Simulation summary

Q: What does HSE06 on r2SCAN geometries give for an O atom (bonded to 3 In and 1 Ga; 3.56 Å from the defect) at interstitial H (charge +1; as a hydroxyl; nearest metals In at 2.5 Å, In at 2.5 Å, In at 2.8 Å, In at 3.0 Å and In at 3.3 Å) in a-In–Ga–Zn–O with cation ratio In:Ga:Zn = 4:1:1 (remark: such values missed their lab check; a learned potential made the glass)?
A: The ¹⁷O QCC (C_Q) is -2.93 MHz.

Task: estimate the transition-state theory with Eckart tunneling on PBE0-D3(BJ)//ωB97X-D3(BJ) result for the gas-phase oxidative addition Rh(C2H4)Cp + SiHCl3 → RhH(SiCl3)(C2H4)Cp (remark: the same calculation in ωB97M-V missed its lab check on rates; overstated, as the saddle lies below the reactants; may be far slower at low pressure).
Answer: log10 of the bimolecular rate constant in cm³/(molecule·s) at 100 °C (high-pressure limit) -11.8, log10 of the bimolecular rate constant in cm³/(molecule·s) at 200 °C (high-pressure limit) -12.6, log10 of the bimolecular rate constant in cm³/(molecule·s) at 300 °C (high-pressure limit) -13.1 and log10 of the bimolecular rate constant in cm³/(molecule·s) at 400 °C (high-pressure limit) -13.4

Task: estimate the HSE06 result for Be_{C} in 4H-carborundum (P63mc) (4H polytype, charge -1, spin 1/2, on the quasi-cubic site of C, about Cs symmetry, nucleus: Si with 4 C at 1.89 to 1.91 Å, 3.15 Å from the atom with the most spin) (remark: the isotropic part lacks core polarization).
Answer: Si-29 contact hyperfine constant 5.12 MHz and anisotropic ²⁹Si hyperfine constant b (A∥ = a + 2b) -1.56 MHz

Task: estimate the r²SCAN result for gallium(III) antimonide (GaSb) (F-43m) (under [100] uniaxial compressive stress).
Answer: ε_trans along [010] at ε_axial = −0.8% 0.2 %, ε_trans along [010] at ε_axial = −2% 0.6 %, ε_trans along [010] at ε_axial = −4% 1.3 %, ε_trans along [010] at ε_axial = −6% 2.0 %, ε_trans along [010] at ε_axial = −8% 2.8 % and ε_trans along [010] at ε_axial = −10% 3.6 %

Q: What does r2SCAN on r2SCAN+rVV10 geometries give for a surface O atom (bonded to H and Ga, and to Si of the adsorbate; donating an H bond to Cl; 0.2 Å below the adsorbate-free surface's top heavy atom) beside reacted SiMe3Cl (split into C3H9Si (on O) and Cl (on Ga)) on hydroxylated (010) surface of β-Ga2O3 with OH densities of 5.8 nm⁻² (terminal) and 5.8 nm⁻² (bridging) (coverage 0.73 × 10¹⁴ cm⁻²) (remark: other products may be lower)?
A: The Bader charge on O in the ground state is -1.49 e and the Bader charge of O with the core hole (hole charge included) is -0.95 e.

Task: estimate the LC-ωPBE-D3(BJ)/SMD//B3LYP-D4 result for the aqueous cleavage of the Si-O bond of Si(CH3)2(OH)-OH (a cluster model of a low-k organosilicate) by OH⁻ (3 further explicit waters, etchant at 1 mol/L, associative path) (remark: this method missed its lab check; the change with temperature is unreliable).
Answer: base-10 logarithm of the per-bond Eyring rate in s⁻¹ at 80 °C and an etchant concentration of 1 mol L⁻¹ 0.8

Q: What does PBEsol give for polar orthorhombic (space group No. 29) HfO2 with Ca on 3.12% of cation sites, compensating V_O on 1.56% and uncompensated V_O on 3.12% of O sites (no applied stress, random alloy modelled by one Hf31CaO61 SQS, single-domain, axis convention: 1 the longest axis, 3 parallel to P on the fluorite-referenced branch) (remark: not checked against measurements)?
A: The piezoelectric modulus e33 is -1.43 C/m2, the piezoelectric modulus e31 is -1.23 C/m2, the piezoelectric modulus e32 is -1.30 C/m2, the piezoelectric modulus e15 is -0.18 C/m2 and the piezoelectric modulus e24 is 0.60 C/m2.

Q: What does r2SCAN+rVV10//rev-vdW-DF2 give for the reaction Si2H6* → 2 SiH3* on Ru/Si-terminated CsCl-type RuSi(110) precovered with 12.3 F per nm² (lateral cell area: 0.97 nm²) (remark: not checked against measurements; the surface itself rearranges; the layer rearranges into a lower form than its reference; an adsorbed state may be short-lived; it may split as it lands; the layer has a lower arrangement that the search missed; may include a further rebuilding of the surface)?
A: The reaction energy at infinite separation of the adsorbed species is -1.16 eV.

Q: What does B3LYP-D4/C-PCM give for the second transition state of Sc-N bond rupture in the wet etching of ScN by aqueous HF2⁻ (cluster model Sc(OH)2(H2O)-NHSc(OH)2(H2O)) (3 further explicit waters, etchant at 1 mol/L, a path on which the metal first binds the new group; at this point: Sc-F forms and Sc-O breaks)?
A: The d(Sc–N) for the bond to the leaving group is 2.219 Å, the magnitude of the imaginary vibrational frequency is 109 cm⁻¹, the incipient Sc–F bond length is 2.585 Å and the angle between the incoming and leaving groups at the reaction center is 139 deg.

Q: What does rev-vdW-DF2//r2SCAN+rVV10 give for the etch step *AlF2 + *O + HF(g) + HF(g) → *AlF2-F + *O-H + HF(g) (HF splitting its H-F bond over AlF2 and O, with a second HF as the proton's relay) on amorphous Al2O3 with an areal fluorine density of 7.2 atoms/nm² (site with one Al initially bonded to two F (1.65, 1.72 Å) and two O (1.79, 1.82 Å), cell area 1.11 nm²) (remark: not checked against measurements; one patch of a glass that a learned potential made; one site of one small amorphous model; other bonds change too; the surface is metastable, as it has a lower form)?
A: The rxn energy (sep. reactants → sep. products, best site found) is -1.85 eV.

Q: What does r²SCAN give for a Zn atom (bonded to 4 O; 2.57 Å from the defect) at interstitial H (charge +1; as a hydroxyl; nearest metals Zn at 2.3 Å, Zn at 2.3 Å, Zn at 2.4 Å, Zn at 2.6 Å and Zn at 2.9 Å) in Ga-Zn-O in the amorphous phase (Ga:Zn at. ratio 1:5) (remark: such values missed their lab check; a learned potential made the glass)?
A: The ⁶⁷Zn quadrupolar coupling constant C_Q is 12.9 MHz and the quadrupole asymmetry parameter η is 0.40.

Q: What does HSE06 give for the (Al_{Zr} + La_{Zr}) complex in monoclinic zirconium(IV) oxide (P21/c) (lowest formation energy configuration for each q) (remark: not checked against measurements)?
A: The minimum principal component of the elastic dipole tensor, charge state -2, Fermi level at the valence band maximum (positive for expansion) is -0.1 eV, the median eigenvalue of Pij for q = -2 and EF = Ev (positive = lattice expansion) is 7.1 eV and the largest elastic dipole eigenvalue at charge -2, Fermi energy at the valence-band maximum (positive if the lattice expands) is 22.7 eV.

Task: estimate the r2SCAN+rVV10//rev-vdW-DF2 result for SiH3Cl adsorbed on Ni-terminated δ-Ni2Si(100) (axes b < a < c) precovered with 13.4 Si per nm² (1.05 nm² cell) (remark: the same calculation in rev-vdW-DF2 missed its lab check on clean surfaces; it may split as it lands; it binds differently on the clean surface).
Answer: ΔΔE_ads vs. clean surface (positive = weaker binding) 1.73 eV

Q: What does PBEsol give for tungsten at the coincidence-lattice interface of iridium (111) with the tantalum-terminated (0001) face of WC-type TaN (one impurity atom per 1.02 nm², near-coincidence match of 16:13 surface cells, in-plane rotation 13.9°, misfit accommodated by straining TaN 2.7% and 2.7%) (remark: not checked against measurements; an idealized interface, with no sites tried inside the TaN)?
A: The lowest segregation energy, referenced to a substitutional site in bulk Ir (negative values favour segregation) is 0.13 eV.

Task: estimate the binary-encounter-Bethe (BEB) theory on G0W0 levels//ωB97X-D3(BJ) result for gaseous ZnEtI (name: ethyliodozinc) (remark: this method missed its lab check).
Answer: σ_max (total electron-impact ionization) 14.5 Å²

Task: estimate the rev-vdW-DF2 result for the band of the bend of OH bonded to Al (2 modes per cell) at the reacting site after the step O-H* + HfCl4 → O-HfCl3* + HCl on (10-10) face of AlN whose topmost Al atoms each carry one OH and whose topmost N atoms each carry one H (A_cell = 0.9 nm²) (remark: the product may have lower forms).
Answer: intensity-weighted ⟨ν̃_harm⟩ 695 cm⁻¹

Q: What does BEEF-vdW on rescaled rev-vdW-DF2 geometries give for inward N diffusion at Ru(10-10) (7 N adatoms per cell (10.1 per nm²), the least tightly bound one going from its lowest-energy absorbed state up to 2.15 Å deep to the lowest-energy one 2.15–4.3 Å deep, the rest staying on the surface) (remark: not checked against measurements; metastable, as a structure with another adatom moved lies lower; the saddle leads to a state with another adatom moved; not the effective barrier, as the route passes a lower minimum that would trap the atom)?
A: The ETS − EIS without zero-point energy is 1.98 eV.

Task: estimate the r²SCAN result for Ru_{Ti} in tetragonal strontium titanium trioxide (total magnetization (μB): 2 for q = 0, 1 for q = -1) (remark: depends on the cell's size; may include a distortion of the host itself; from an extrapolated curve; such barriers missed their lab check, and real ones can be far lower).
Answer: classical h⁺ capture barrier (CCD curve crossing, q_initial = -1) 0.60 eV

Q: What does harmonic transition-state theory on r2SCAN+rVV10//rev-vdW-DF2 give for the reaction Ir(C2H4)2(Cp)* → Ir(C2H4)(Cp)* + C2H4* on Ir(211) precovered with 7.7 CO per nm² (lateral cell area: 1.82 nm²) (remark: the same calculation in rev-vdW-DF2 missed its lab check on clean surfaces' barriers; any barrier to entering the layer is left out; may be too fast, as any rise to the separated fragments isn't counted)?
A: The log10 of the reactive sticking coefficient at 300 °C, neglecting site blocking by the layer is 0.0.

Task: estimate the r2SCAN ΔSCF on r2SCAN+rVV10 geometries result for a surface Hf atom (bonded to 5 O and F, and to O of the adsorbate; 3.9 Å below the adsorbate-free surface's top heavy atom; one of 2 alike) beside adsorbed atomic O on amorphous HfO2 with a surface fluorine density of 6.7 nm⁻² (coverage 0.84 × 10¹⁴ cm⁻²) (remark: its lab check passed, but had no case like this; one small patch, and a learned potential made the glass; the surface is metastable, as it has a lower form; its calibration, in a metal, may not carry over; a bond of the surface opens; less sure for a transition metal in a compound).
Answer: Hf 4f7/2 BE (vs. E_vac of the adsorbate-free surface, one-point calibration to experiment) 22.37 eV

Q: What does transition-state theory with Eckart tunneling on CCSD(T)//ωB97X-D3(BJ) give for the gas-phase ligand-exchange reaction In(CH3)3 + GeH4 → InH(CH3)2 + GeH3CH3 (remark: not checked against measurements; its basis overbinds saddles with such heavy atoms, so the barrier is probably too low)?
A: The log10 of the bimolecular rate constant in cm³/(molecule·s) at 100 °C (high-pressure limit) is -33.6, the log10 of the bimolecular rate constant in cm³/(molecule·s) at 200 °C (high-pressure limit) is -29.4, the log10 of the bimolecular rate constant in cm³/(molecule·s) at 300 °C (high-pressure limit) is -26.7 and the log10 of the bimolecular rate constant in cm³/(molecule·s) at 400 °C (high-pressure limit) is -24.7.

Q: What does rev-vdW-DF2 give for the band of the C-H stretch of CH bonded to two C and Hf (8 modes per cell) at the reacting site after the step O-H* + Hf(MeCp)2Me(OMe) → O-Hf(MeCp)2Me* + MeOH on α-cristobalite SiO2(101) surface with 4.9 single silanol groups per nm² (A_cell = 1.6 nm²) (remark: the product may have lower forms)?
A: The mean length of the bonds involved in the stretch is 1.089 Å.

Q: What does binary-encounter-Bethe (BEB) theory on G0W0 levels//ωB97X-D3(BJ) give for gaseous TiF3(NH3) (name: amminetrifluorotitanium) (remark: not checked against measurements)?
A: The σ_max (total electron-impact ionization) is 10.3 Å² and the electron impact energy at maximum σ_ion is 104 eV.

Q: What does RPBE ΔSCF on r2SCAN+rVV10 geometries give for an O atom (bonded to C, and to 2 W of the surface) of intact adsorbed butanal on clean W(110) surface (coverage 0.88 × 10¹⁴ cm⁻²) (remark: not checked against measurements)?
A: The core-level O 1s binding-energy shift (relative to O bonded to C in gaseous butanal, after adding the adsorbate-free surface's work function) is -1.97 eV.

Q: What does ωB97M-V/SMD//B3LYP-D4 give for the intermediate in the aqueous oxidation of the Si-H bond of SiH2(NH2)-H (a cluster model of hydrogen-rich nitride or polysilazane) by peracetic acid (3 further explicit waters, etchant at 1 mol/L, multistep oxidation; at this point: adduct)?
A: The Wiberg bond index of the Si–H bond to the leaving group is 0.91, the net atomic charge of the silicon centre from intrinsic atomic orbitals is 0.96 e, the leaving-hydrogen IAO charge is -0.19 e and the Wiberg index of the Si–O bond just formed is 0.46.

Q: What does RPBE//rev-vdW-DF2 give for the WO2Cl–Cl bond-breaking step WO2Cl2* → WO2Cl* + Cl* on Si-terminated t-WSi2(112) with 4.0 N(CH3)2 nm⁻² preadsorbed (lateral cell area: 1.24 nm²) (remark: the saddle has no imaginary mode on a rigid slab; the surface itself rearranges; the layer rearranges into a higher form than its reference, and a lower one may exist; any barrier to entering the layer is left out)?
A: The ETS − E(gas-phase reactant) is 2.01 eV.

Q: What does PBEsol give for interstitial Pd (Pd_{i}) diffusion in disilicon dinitride oxide (Si2N2O) (Cmc21) (path: the lowest for long-range travel along one line, charge +1) (remark: a rival form or path lies close; not checked against measurements)?
A: The activation volume for migration (positive when the barrier increases with pressure) is 6.2 Å3.

Q: What does r2SCAN+rVV10 give for the reaction La-O + H2 → La-H + H-O of one molecule with one La-O bond in vitreous La2Si2O7 (one typical site: 2.43 Å bond, attacked La with 8 O neighbors, leaving O with 1 Si and 2 La neighbors, angles to the bond 108° and 157°) (remark: a learned potential made the glass; other bonds change too; rough, as the saddle's unstable mode wasn't resolved; the attacked bond doesn't fully break)?
A: The transition-state ΔZPE with respect to the free molecule and the bare glass is 0.16 eV.

Q: What does r²SCAN give for N on P's site next to Si on In's site in zinc-blende InP (F-43m) (charge +1, C3v symmetry, local vibrational mode: the 2nd highest of 6, 2-fold degenerate)?
A: The harmonic frequency is 408 cm⁻¹, the harmonic mode frequency ω (64-site supercell, Brillouin zone sampled at one point) is 407 cm⁻¹, the harmonic LVM frequency ω with ³⁰Si instead of ²⁸Si as the defect Si atom is 402 cm⁻¹ and the harmonic vibrational frequency with the defect's ¹⁴N replaced by ¹⁵N is 403 cm⁻¹.

Task: estimate the harmonic transition-state theory on RPBE//rev-vdW-DF2 result for the reaction IrF* → Ir* + F* on Al/Ir-terminated IrAl(110) precovered with 15.6 Al per nm² (1.02 nm² cell) (remark: no saddle, as the path falls straight to the products).
Answer: log10(k1/s⁻¹), forward step, T = 200 °C 7.7, log10(k1/s⁻¹), forward step, T = 300 °C 8.5 and log10(k1/s⁻¹), forward step, T = 400 °C 9.1

Q: What does r²SCAN give for the (Si_{Ge} + Y_{Ge}) complex in alpha-quartz germanium(IV) oxide (charge -1, C1 symmetry, local vibrational mode: the 2nd highest of 7, in a phonon gap) (remark: its lab check passed, but had no case like this; the structure may be metastable in r2SCAN)?
A: The ²⁸Si→³⁰Si isotope shift of the harmonic frequency for the defect's Si atom is -6.3 cm⁻¹.

Task: estimate the RPBE//r2SCAN+rVV10 result for the reaction N(surface) + 3 HBr(g) → 3 Br(surface) + NH3(g) on β-Si3N4(10-10) slab, initially clean, following replacement of nitrogen by bromine (4.5 N nm⁻², 3 Br for each) (A = 1.32 nm² per surface cell) (remark: not checked against measurements; a rebuilt layer, which a real surface needn't reach).
Answer: mean ΔE_rxn from zero up to this coverage -3.04 eV and mean differential reaction energy over the coverage step from 3.0 per nm² to this coverage -2.10 eV